{"formula": "Ca2Au2Pb", "sg": "P4/mbm", "case": "r2SCAN structure", "xc": "HSE06 + Boltzmann transport with a constant relaxation time", "remark": "the same calculation in r2SCAN missed its lab check on Hall coefficients for a constant mean free path; the mean Hall coefficient's sign depends on the scattering that is assumed", "initial slope dρ_H/dB of the ordinary Hall resistivity for B ∥ a at 295 K (negative if electron-like) [×10⁻¹⁰ m³/C]": -0.068, "R_H (ordinary, B → 0, B ∥ c, T = 295 K, negative if electron-like) [×10⁻¹⁰ m³/C]": 4.03, "direction-averaged initial slope dρ_H/dB of the ordinary Hall resistivity at 295 K (negative if electron-like) [×10⁻¹⁰ m³/C]": 1.30}
{"formula": "amorphous In-Ga-Zn-O (In:Ga:Zn = 5:1:6)", "case": "Zn atom (neighbours O at 1.95, 2.03, 2.03 and 2.06 Å; nearest metal In at 2.97 Å; 3.75 Å from the defect) at an O vacancy (charge +2; the missing O was bonded to 4 In; nearest metals In at 1.8 Å, In at 2.2 Å, In at 2.2 Å, In at 2.8 Å and In at 3.6 Å)", "xc": "r²SCAN", "remark": "not checked against measurements; a learned potential made the glass; includes a lasting rearrangement of the glass; without the cell's charged background, about 0.2 eV higher per unit of positive charge; with the core hole its sign may differ", "Zn 1s binding energy shift in the initial-state approximation, relative to the Zn mean in the pristine film [eV]": 0.56, "initial-state Zn 1s core-level binding energy shift relative to the same atom in the defect-free structure [eV]": 0.64}
{"formula": "rutile GeO₂", "case": "Al interstitial defect, in the lowest form on its migration path", "xc": "HSE06", "remark": "not checked against measurements", "P_min (q = +3, E_F at VBM), lowest principal value of the elastic dipole tensor P_ij (P > 0 for expansion) [eV]": 8.7, "intermediate principal value of the elastic dipole tensor (positive = expansive) for charge state +3, Fermi level at the VBM [eV]": 20.1, "maximum principal elastic dipole, charge +3, E_F − E_VBM = 0 (positive for expansion) [eV]": 35.4}
{"formula": "0.50 ML O/W(110) in the (2×1) phase (3-fold hollow sites)", "case": "reaction H2 → H* + H*, 1.13 nm² cell", "xc": "r²SCAN+rVV10", "remark": "the saddle may be that of another motion", "interatomic H–H distance at the TS for a bond that breaks [Å]": 0.76, "lower bound on the saddle-point imaginary frequency [cm⁻¹]": 272, "ZPE correction to the transition-state energy, relative to the separated reactants [eV]": 0.06}
{"formula": "bare amorphous HfO2", "case": "RuO4 adsorbed, 1.19 nm² cell", "xc": "r²SCAN+rVV10", "remark": "one patch of a glass that a learned potential made", "d(O_ads–Hf_surf), shortest [Å]": 2.11, "d(Ru_ads–O_surf), shortest [Å]": 1.95, "maximum fractional increase in the molecule's Ru-O bond length upon adsorption [%]": 8, "Q_Bader(adsorbate) [e]": -0.35}
{"formula": "S at the interface of a Σ13 (431)[1̄11] symmetric tilt bicrystal of fcc Cu", "case": "substituting for Cu, 3.07 solute atoms per nm²", "xc": "PBEsol + Landauer transport", "remark": "the same calculation in r2SCAN missed its lab check on pure metals' clean boundaries; may not be converged", "added area-specific resistance vs. the undoped boundary [fΩ m²]": 0.418, "areal resistance [fΩ m²]": 0.559, "mean probability of electron backscattering at the interface [%]": 39.3, "area-normalised Landauer conductance, G/A [×10¹⁵ S/m²]": 0.7028}
{"formula": "osbornite (TiN)", "case": "P–vacancy defect pair (P_N–V_N), in the lowest form on its migration path", "xc": "RPBE", "remark": "a rival form or path lies close; not checked against measurements", "algebraically smallest eigenvalue of P_ij, the elastic dipole tensor (positive if the crystal expands) [eV]": 17.5, "intermediate principal elastic dipole component (sign convention: positive = expansive) [eV]": 19.7, "largest eigenvalue of the defect force-dipole tensor (positive when the defect expands the lattice) [eV]": 21.7}
{"formula": "strontium- and hafnium-codoped wurtzite AlN, with 4.17% and 4.17% of cation sites occupied, respectively", "case": "stress-free, one quasi-random Al44Sr2Hf2N48 cell", "xc": "r²SCAN+rVV10", "c-axis longitudinal speed of sound under open-circuit conditions [km s⁻¹]": 9.71}
{"formula": "amorphous In-Ga-Zn oxide (In:Ga:Zn = 1:3:6)", "case": "O atom (bonded to 4 Zn; 3.07 Å from the defect) at an O vacancy holding one H (charge -1; as H on metal; the missing O was bonded to 1 Ga and 3 Zn; nearest metals Zn at 1.4 Å, Zn at 1.4 Å, Zn at 1.6 Å, Zn at 3.4 Å and Zn at 3.4 Å)", "xc": "r²SCAN", "remark": "such values missed their lab check; a learned potential made the glass; metals trap two of the electrons, and in HSE06 such forms are almost never as stable as charge +1; the sign means little, as η is near 1", "oxygen-17 quadrupolar coupling C_Q [MHz]": 2.15, "electric field gradient asymmetry parameter": 0.93}
{"formula": "amorphous In-Zn oxide (In:Zn = 2:1)", "case": "O atom (neighbours In at 2.08 Å (which has 6 O), In at 2.10 Å (5 O), In at 2.14 Å (5 O); 2.88 Å from the defect) at an O vacancy (charge 0; the missing O was bonded to 3 In; nearest metals In at 1.6 Å, In at 2.0 Å, In at 2.3 Å, In at 3.6 Å and In at 3.6 Å)", "xc": "HSE06 ΔSCF on r²SCAN geometries", "remark": "not checked against measurements; a learned potential made the glass; it may ionize in a larger cell", "O 1s binding energy relative to the average for oxygen in the defect-free film [eV]": -0.20}
{"formula": "second transition state in the aqueous cleavage of the Ge-Ge bond of GeF3-GeH3 (a cluster model of germanium) by OH⁻", "case": "3 further explicit waters, etchant at 1 mol/L, associative path; at this point: Ge-O forms, Ge-Ge breaks and H transfer", "xc": "ωB97M-V/SMD//B3LYP-D4", "Wiberg bond index of the Ge–Ge bond to the leaving group": 0.10, "charge of the central Ge in Knizia's intrinsic atomic orbital scheme [e]": 1.84, "leaving Ge atom charge (IAO) [e]": -0.34, "forming-bond Ge–O Wiberg index": 0.51}
{"formula": "Hf₀.₅Zr₀.₅O₂ in the polar orthorhombic Pca2_1 structure with W replacing 6.25% of the cations and 3.12% of the cation sites left empty for charge compensation", "case": "stress-free, one quasi-random Zr15Hf14W2O64 cell, uniform polarization reversal with oxygen crossing the cation planes, through Pbcm", "xc": "PBEsol", "remark": "the same calculation in r2SCAN+rVV10 missed its lab check; real films switch at far lower fields", "homogeneous-switching coercive field from the path's steepest slope, forward [MV/cm]": 17.3, "intrinsic coercive field from the maximum slope of the switching path, backward [MV/cm]": 21.2}